{"formula": "Ba₂Mn₃As₂O₂", "sg": "I-4m2, #119", "xc": "HISS", "average volume per atom [A^3/atom]": 20.3}
{"formula": "Ga6PAs5", "sg": "P-4m2", "xc": "r²SCAN0", "calculated band gap [eV]": 2.46}
{"formula": "AuInGeO₄", "sg": "I-4, #82", "case": "cell parameters taken from AgInGeO₄", "xc": "DFT-r2SCAN", "remark": "without LO-TO splitting", "maximum zone-center phonon frequency (no LO-TO splitting) [1/cm]": 791}
{"formula": "Pd5SnGe", "sg": "P4/mmm", "xc": "optB88-vdW", "average volume per atom [A^3/atom]": 16.5}
{"formula": "WVSe3Te", "sg": "P3m1", "xc": "r²SCAN+D3(BJ)", "net spin moment [μ_B/atom]": 0.17}
{"formula": "Sc₂CoPt₃Ag₂", "sg": "Fmmm, #69", "xc": "DFT-r2SCAN", "volumetric mass density [g cm⁻³]": 12.39, "⟨dNN⟩ [angstrom]": 2.796, "cell parameter a [angstrom]": 7.706, "unit cell dimension b [angstrom]": 8.106, "lattice parameter c [angstrom]": 8.150, "average distance between Pt and its 12 nearest neighbours [angstrom]": 2.825}
{"formula": "Mg₄SnSSe₄", "sg": "R3m, #160", "xc": "DFT-PBEsol", "enthalpy of formation [eV/atom]": -1.10}
{"formula": "ordered Ga₀.₂Al₀.₈As₀.₆Sb₀.₄", "sg": "R3m, #160", "xc": "DFT-HSE06", "calculated band gap [eV]": 1.22}